Simulation summary

Ca2RhIn3 (P63/mmc), (10-10) surface, 5.1 Å film; HSE06 (remark: doubtful: it includes the strain energy of another functional's geometry); surface energy per unit area: 0.8 J/m²
ScMo2Al4 (I4/mmm), (101) surface, 4.1 Å film; LDA (remark: doubtful: it includes the strain energy of another functional's geometry); surface energy per unit area: 1.9 J/m²
(100)-oriented Ba8La surface (I4/mmm), slab thickness = 12.6 Å; WC (remark: doubtful: it includes the strain energy of another functional's geometry); surface energy per unit area: 0.6 J/m²
(11-20)-oriented BaRh2Zn surface (R3m), slab thickness = 4.4 Å; r2SCAN; surface energy per unit area: 1.2 J/m²
(001)-oriented FrCdI3 surface (C2/m), slab thickness = 6.1 Å; HSE03 (remark: doubtful: it includes the strain energy of another functional's geometry); surface energy per unit area: 0.0 J/m²
Zr4GaSi (P4/mcc), (101) surface, 4.1 Å film; SevenNet-0 (machine-learned potential); surface energy per unit area: 1.7 J/m²
(100)-oriented SrAl2Te4 surface (P4/nbm), slab thickness = 12.3 Å; HSE06; surface energy per unit area: 0.2 J/m²
Sr2PtIn6 (P-3m1), (10-10) surface, 17.1 Å film; PBEsol; surface energy per unit area: 0.6 J/m²
(010)-oriented MgCd4SeTe4 surface (Cm), slab thickness = 4.5 Å; PBEsol; surface energy per unit area: 0.3 J/m²
(110)-oriented Ta2NbMo3 surface (P4/mmm), slab thickness = 9.0 Å; r²SCAN+SOC (remark: doubtful: it includes the strain energy of another functional's geometry); surface energy per unit area: 2.8 J/m²
(110)-oriented Zr2TiCu surface (P4/mmm), slab thickness = 6.5 Å; r²SCAN+D3(BJ)-ATM; surface energy per unit area: 2.0 J/m²
(010)-oriented CuTiGe surface (Pnma), slab thickness = 3.8 Å; HSE06 (remark: doubtful: it includes the strain energy of another functional's geometry); surface energy per unit area: 1.6 J/m²